Within HSEsol, Al₃₁Ge₂Sb₁₅As₁₆ (space group No. 1) is found to have an enthalpy of formation of -0.39 eV/atom.
ThSiC2 (space group I-42d) was studied in HSE, where its calculated smallest direct band-gap energy Eg,dir equals 0.91 eV and its calculated electronic band gap Eg with SOC included equals 0.87 eV.
Within HSE06, as a correction to r²SCAN+rVV10, RbKNa₂Bi₂Si₂O₇(CO₃)₂(001) surface (space group No. 2) is found to have an IP (HSE06) of 4.52 eV and a HSE06 electron affinity of -0.51 eV.
Within r²SCAN, PbMg₃Ti₄O₁₂ (space group No. 148) is found to have an average volume per atom of 11.9 Å³/atom.
Within r²SCAN, Ni₂PtCu₂Al₅(110) surface (space group No. 123) (remark: on (110), next to Al, Cu and Ni) is found to have a r²SCAN co-adsorption energy of adjacent H₂ fragments of -0.58 eV.
Na on Mg's site in LiMg15Al2Te18 (space group P-1) was studied in r²SCAN, against HSE06's band edges, where its donor ionization energy equals 1.44 eV, its EA − EV equals 1.49 eV and its energy separation between the deepest defect level and the nearest band edge equals 1.44 eV.
SrBe(PO₄)(OH) (space group No. 14) was studied in HSE, where its average volume per atom equals 11.0 Å³/atom.
KBa2Pt8 (space group Cm) (no spin) was studied in r²SCAN, where its mass per unit volume equals 14.03 g/cm³, its cohesive energy per atom equals 5.16 eV/atom and its DOS at EF equals 0.409 per eV per atom.
Within r²SCANh, Cu₁₅RhB₁₆Se₁₆S₁₆ (space group No. 1) is found to have a maximum local magnetic moment of 1.15 μ_B and a Js of 0.02 T.
In₂GeTe (space group No. 115) was studied in GGA-PBEsol, where its average volume per atom equals 32.2 Å³/atom.
Cu on Ga's site in Zn2GaPN4 (space group I-4) was studied in r²SCAN, against HSE06's band edges, where its donor ionization energy equals 3.08 eV, its energy depth of the deepest Cu-related level equals 1.55 eV and its EA − EV equals 1.55 eV.
RbHf₈N₉ (space group No. 164) was studied in r²SCAN, where its mass per unit volume equals 12.08 g/cm³, its signed distance to the hull of all other phases (positive above) equals 34 meV per atom, its cohesive energy per atom equals 7.03 eV/atom and its DOS at EF equals 0.21 per eV per atom.
CsLa₂Ir₆Al₂As₄ (space group No. 139) was studied in r²SCAN, where its average volume per atom equals 20.5 Å³/atom.
Within r²SCAN, ThNbC₂ (space group No. 62) is found to have a compression modulus of 203 GPa.
Within r²SCAN+rVV10, Er₂NiRhSb₂ (space group No. 115) is found to have an enthalpy of formation of -1.03 eV/atom.
La2Th2TiN5 (space group Immm) was studied in r²SCAN, where its enthalpy of formation equals -1.68 eV/atom.
Within r²SCAN, Zr₅Ge₃Te(100) surface (space group No. 15) is found to have a work function of 3.82 eV.
Li₂PrGe₂(112) surface (space group No. 139) was studied in RPBE, where its RPBE molecular adsorption energy of N₂ equals -0.19 eV.
Cu₂Nb₇TcO₂₀F (space group No. 8) was studied in r²SCANh, where its average volume per atom equals 10.9 Å³/atom.
Ba₂RhPd (space group No. 166) was studied in r²SCAN, where its mass per unit volume equals 5.27 g/cm³, its signed distance to the hull of all other phases (positive above) equals 121 meV per atom, its cohesive energy per atom equals 3.69 eV/atom and its DOS at EF equals 0.49 per eV per atom.
Within r²SCAN, LiMgAlP₂ (space group No. 14) is found to have an enthalpy of formation of -0.78 eV/atom.
Within r²SCAN, K₁₅Ga₇Al₈O₂₈(NH₂)F₃(011) surface (space group No. 1) (remark: perhaps lowered by a distortion) is found to have a specific surface energy of 0.87 J m⁻².
Within derived from HSE06, and from the study of self-trapping (r²SCAN, with the carrier's self-interaction removed), Rb4Ba4TiNb2WO15(O2) (space group P1) is found to have a calculated energy gap minus the level depth of the self-trapped hole polaron of 2.29 eV.
Within the study of a defect (r²SCAN+rVV10, against HSE06's band edges), a Hᵢ center in Cs₂CaSnBr₆ (space group No. 14) is found to have a mid-gap defect formation energy in the most favourable chemical-potential limit of 1.41 eV and a defect formation energy of interstitial hydrogen in the +1 charge state for EF at the top of the valence band of 1.42 eV.